Pb5SrTe6 in C2/m by r²SCAN (remark: without LO-TO splitting) -> top zone-centre optical mode 123 cm-1
Pt5Ge in C2/m by PBEsol -> ΔH_f -0.15 eV/atom
CsAlSi in P-6m2 by PBEsol -> lowest optical phonon frequency at Γ (imaginary shown as negative) 70.79 cm-1
VWTa2C4 in Cmmm by MACE-MPA-0 (machine-learned potential) (remark: without LO-TO splitting) -> top zone-centre optical mode 713 cm-1